Simulation summary

[optB86b-vdW on r2SCAN geometries] VN (vanadium(III) nitride) (No. 187), Cd in solid solution, rich limits from the elemental reference phases or the onset of spontaneous vacancy formation, neglecting secondary compound phases (remark: the same calculation in r2SCAN missed its lab check; a structure wasn't relaxed in its final electronic state; this route is in doubt): equilibrium activation energy of diffusion by V vacancies, from its most stable site (V-rich) = 6.75 eV, equilibrium activation energy of diffusion by N vacancies, from its most stable site (V-rich) = 6.67 eV, equilibrium activation energy of diffusion by V vacancies, from its most stable site (N-rich) = 4.01 eV, equilibrium activation energy of diffusion by N vacancies, from its most stable site (N-rich) = 14.87 eV
[r²SCAN] V2N (divanadium nitride) (No. 162), Be in solid solution, rich limits from the elemental reference phases or the onset of spontaneous vacancy formation, neglecting secondary compound phases (remark: this method missed its lab check; this route is in doubt): equilibrium activation energy of diffusion by V vacancies, from its most stable site (V-rich) = 5.38 eV, equilibrium activation energy of diffusion by V vacancies, from its most stable site (N-rich) = 3.26 eV